DFT results

Within r2SCAN+rVV10, amorphous Al39Si35Ba26 oxide (remark: a learned potential made the glass) is found to have a density of 3.516 g/cm³, a Young's modulus of 64.8 GPa, a mean coordination of the cations of 4.98, a mean bond length of 2.152 Å and a formation energy of -3.20 eV/atom.

Ta2O5-doped TiO2 glass (5.8 mol% Ta2O5) was studied in r2SCAN+rVV10 (remark: a learned potential made the glass), where its density equals 4.495 g/cm³, its Young's modulus equals 120 GPa, its mean coordination of the cations equals 5.65, its mean bond length equals 1.944 Å and its formation energy equals -3.25 eV/atom.

amorphous Si22Ge10Se44Te24 was studied in r2SCAN+rVV10 (remark: a learned potential made the glass), where its density equals 4.042 g/cm³, its Young's modulus equals 15.6 GPa, its mean coordination equals 2.65, its mean bond length equals 2.411 Å and its formation energy equals -0.227 eV/atom.

Hf0.64Al0.36O1.26N0.38 glass was studied in r2SCAN+rVV10 (remark: a learned potential made the glass), where its density equals 7.850 g/cm³, its Young's modulus equals 164 GPa, its mean coordination of the cations equals 5.53, its mean bond length equals 2.037 Å and its formation energy equals -3.06 eV/atom.

Within r2SCAN+rVV10, Se83As17 glass (remark: a learned potential made the glass) is found to have a density of 4.292 g/cm³, a Young's modulus of 12.6 GPa, a mean coordination of 2.17, a mean bond length of 2.388 Å and a formation energy of 0.0413 eV/atom.

Te84Si11Ag5 glass was studied in r2SCAN+rVV10 (remark: a learned potential made the glass), where its density equals 5.535 g/cm³, its Young's modulus equals 21.2 GPa, its mean coordination equals 2.64, its mean bond length equals 2.757 Å and its formation energy equals 0.0781 eV/atom.

non-crystalline Fe64B27Si9 was studied in DFT (r2SCAN) (remark: a learned potential made the glass), where its density equals 6.849 g/cm³, its mean coordination equals 11.8, its mean bond length equals 2.418 Å and its formation energy equals -0.0480 eV/atom.

amorphous Fe69P16B8Ta7 was studied in DFT (r2SCAN) (remark: a learned potential made the glass), where its density equals 8.079 g/cm³, its mean coordination equals 12.0, its mean bond length equals 2.547 Å and its formation energy equals -0.105 eV/atom.

Within r2SCAN+rVV10, amorphous Hf70Ti24Sr6 oxide (remark: a learned potential made the glass) is found to have a density of 7.994 g/cm³, a Young's modulus of 141 GPa, a mean coordination of the cations of 6.37, a mean bond length of 2.114 Å and a formation energy of -3.62 eV/atom.

amorphous Ge18S82 was studied in a learned potential, where its density equals 2.266 g/cm³, its number density equals 34.67 atoms/nm³ and its mean coordination equals 2.366.

Within r2SCAN+rVV10, amorphous Ge44As21Te35 (remark: a learned potential made the glass) is found to have a density of 5.319 g/cm³, a Young's modulus of 29.9 GPa, a mean coordination of 3.12, a mean bond length of 2.609 Å and a formation energy of 0.0927 eV/atom.

Within r2SCAN+rVV10, amorphous Sn61Ge25In14 oxide (remark: a learned potential made the glass) is found to have a density of 6.249 g/cm³, a Young's modulus of 117 GPa, a mean coordination of the cations of 5.61, a mean bond length of 2.031 Å and a formation energy of -1.74 eV/atom.

SiO2-B2O3-P2O5 glass (15.5 mol% B2O3 and 13.5 mol% P2O5, balance SiO2) was studied in r2SCAN+rVV10 (remark: a learned potential made the glass), where its density equals 2.210 g/cm³, its Young's modulus equals 53.0 GPa, its mean coordination of the cations equals 3.79, its mean bond length equals 1.554 Å and its formation energy equals -2.70 eV/atom.

Within r2SCAN+rVV10, Te55Ge25Sb20 glass (remark: a learned potential made the glass) is found to have a density of 5.634 g/cm³, a Young's modulus of 23.3 GPa, a mean coordination of 2.83, a mean bond length of 2.781 Å and a formation energy of 0.0362 eV/atom.

Hf0.61Ti0.39O2 glass was studied in r2SCAN+rVV10 (remark: a learned potential made the glass), where its density equals 7.487 g/cm³, its Young's modulus equals 146 GPa, its mean coordination of the cations equals 6.13, its mean bond length equals 2.046 Å and its formation energy equals -3.57 eV/atom.

amorphous Si71Ca29 oxynitride with 44% N was studied in r2SCAN+rVV10 (remark: a learned potential made the glass), where its density equals 2.791 g/cm³, its Young's modulus equals 113 GPa, its mean coordination of the cations equals 4.57, its mean bond length equals 1.976 Å and its formation energy equals -2.23 eV/atom.

Y2O3-HfO2-Al2O3-SiO2 glass (21.7 mol% Y2O3, 19.6 mol% SiO2 and 18.2 mol% Al2O3, balance HfO2) was studied in r2SCAN+rVV10 (remark: a learned potential made the glass), where its density equals 5.769 g/cm³, its Young's modulus equals 126 GPa, its mean coordination of the cations equals 5.63, its mean bond length equals 2.077 Å and its formation energy equals -3.55 eV/atom.

Si0.75Al0.19B0.06O1.56N0.21 glass was studied in r2SCAN+rVV10 (remark: a learned potential made the glass), where its density equals 2.427 g/cm³, its Young's modulus equals 87.5 GPa, its mean coordination of the cations equals 3.98, its mean bond length equals 1.661 Å and its formation energy equals -2.68 eV/atom.

non-crystalline Fe52Co30Hf18 was studied in DFT (r2SCAN) (remark: a learned potential made the glass), where its density equals 9.896 g/cm³, its mean coordination equals 12.6, its mean bond length equals 2.665 Å and its formation energy equals -0.0187 eV/atom.

Within r2SCAN+rVV10, Se61S31In8 glass (remark: a learned potential made the glass) is found to have a density of 3.799 g/cm³, a Young's modulus of 14.1 GPa, a mean coordination of 2.30, a mean bond length of 2.371 Å and a formation energy of -0.0135 eV/atom.

amorphous Ge43Te39Se18 was studied in r2SCAN+rVV10 (remark: a learned potential made the glass), where its density equals 5.230 g/cm³, its Young's modulus equals 27.1 GPa, its mean coordination equals 2.83, its mean bond length equals 2.612 Å and its formation energy equals -0.0140 eV/atom.

Within r2SCAN+rVV10, Ga2O3-SiO2 glass (34.7 mol% SiO2, balance Ga2O3) (remark: a learned potential made the glass) is found to have a density of 4.416 g/cm³, a Young's modulus of 94.9 GPa, a mean coordination of the cations of 4.47, a mean bond length of 1.843 Å and a formation energy of -2.20 eV/atom.

In0.5Ga0.38Sn0.12O1.56 glass was studied in r2SCAN+rVV10 (remark: a learned potential made the glass), where its density equals 6.309 g/cm³, its Young's modulus equals 114 GPa, its mean coordination of the cations equals 5.26, its mean bond length equals 2.056 Å and its formation energy equals -1.86 eV/atom.

Within r2SCAN+rVV10, TiO2-Y2O3-ZrO2-SiO2 glass (29.2 mol% ZrO2, 19.9 mol% SiO2 and 17 mol% Y2O3, balance TiO2) (remark: a learned potential made the glass) is found to have a density of 4.502 g/cm³, a Young's modulus of 117 GPa, a mean coordination of the cations of 5.91, a mean bond length of 2.093 Å and a formation energy of -3.51 eV/atom.

Within r2SCAN+rVV10, In0.55Zn0.45O1.275 glass (remark: a learned potential made the glass) is found to have a density of 6.389 g/cm³, a Young's modulus of 98.1 GPa, a mean coordination of the cations of 4.96, a mean bond length of 2.095 Å and a formation energy of -1.67 eV/atom.

amorphous Ge9In6Se66Te19 was studied in r2SCAN+rVV10 (remark: a learned potential made the glass), where its density equals 4.736 g/cm³, its Young's modulus equals 16.0 GPa, its mean coordination equals 2.42, its mean bond length equals 2.509 Å and its formation energy equals -0.0791 eV/atom.

Within r2SCAN+rVV10, amorphous Si₀.₇Al₀.₃O₁.₀₈₄N₀.₅₁ (remark: a learned potential made the glass) is found to have a density of 2.780 g/cm³, a Young's modulus of 143 GPa, a mean coordination of the cations of 4.09, a mean bond length of 1.718 Å and a formation energy of -2.33 eV/atom.

Within DFT (r2SCAN), non-crystalline Co49Fe23Ta15Nb13 (remark: a learned potential made the glass) is found to have a density of 10.31 g/cm³, a mean coordination of 12.6, a mean bond length of 2.658 Å and a formation energy of 0.0633 eV/atom.

amorphous Ge9Si9S46.7Te35.3 was studied in a learned potential, where its density equals 3.581 g/cm³, its number density equals 31.24 atoms/nm³ and its mean coordination equals 2.439.

Within r2SCAN+rVV10, amorphous Sb43Se51S6 (remark: a learned potential made the glass) is found to have a density of 5.163 g/cm³, a Young's modulus of 18.9 GPa, a mean coordination of 2.54, a mean bond length of 2.647 Å and a formation energy of -0.175 eV/atom.

Se47As37S16 glass was studied in r2SCAN+rVV10 (remark: a learned potential made the glass), where its density equals 4.154 g/cm³, its Young's modulus equals 15.7 GPa, its mean coordination equals 2.37, its mean bond length equals 2.386 Å and its formation energy equals -0.0379 eV/atom.

Te46.7As27Se10.3Sb10Ge6 glass was studied in a learned potential, where its density equals 5.302 g/cm³, its number density equals 30.55 atoms/nm³ and its mean coordination equals 2.667.